Computed values

At the HSE06 hybrid DFT level, free-standing 1T-ZrSe2 monolayer with Cr at the Zr site (remark: depends on the cell's size; a hybrid suits the metal reservoir poorly; not checked against measurements) shows a formation energy when neutral (from bcc Cr and hcp Zr) of 3.19 eV.
At the r2SCAN meta-GGA level, wurtzite AlN with Mg on 4.17% of the cation sites and Si on 4.17% of the cation sites (stress-free, one quasi-random Al44Mg2Si2N48 cell) shows a √(C33^D/ρ) of 11.12 km/s.
According to r2SCAN+rVV10, a shorted KNbO3 FeCAP (P4mm phase, (001) orientation) with LaO-terminated LaNiO3(001) on both sides (17 cation planes thick, ending in NbO2, cubic perovskite LaNiO3 strained to fit the film, abrupt single-domain model, planes counted from the interface that the polarization points away from) (remark: not checked against measurements) has an average cation charge from Bader analysis in cation layer 1 of 2.80 e, an average cation charge from Bader analysis in cation layer 2 of 0.83 e, an average cation charge from Bader analysis in cation layer 3 of 2.85 e, an average cation charge from Bader analysis in cation layer 4 of 0.83 e, an average cation charge from Bader analysis in cation layer 5 of 2.85 e and an average cation charge from Bader analysis in cation layer 6 of 0.83 e.
At the binary-encounter-Bethe (BEB) theory on Hartree-Fock orbitals with an ωB97M-V threshold level, gaseous ZnCl(OH) (name: chloro(hydroxo)zinc) (remark: not checked against measurements) shows a maximum total EI cross section of 7.63 Å² and an E(σ_max) for electron-impact ionization of 84 eV.